r2SCAN run on Ni4Pt4Cu5 in I4/m finished: 3d-projected local density of states at the Fermi level per eV per nickel atom = 1.21, 5d-projected local density of states at the Fermi level per eV per platinum atom = 0.58, 3d-projected local density of states at the Fermi level per eV per copper atom = 0.20
r2SCAN run on La2Co2Ni in No. 12 finished: free-carrier plasma frequency = 1.65 eV, √⟨v_F²⟩ = 1.83 ×10⁵ m/s, electrical resistivity times electron MFP = 36.8 ×10⁻¹⁶ Ω m², lowest free-carrier plasma energy = 1.55 eV, ħω_p (max) = 1.81 eV, ρλ along the most favorable axis = 30.6 ×10⁻¹⁶ Ω m²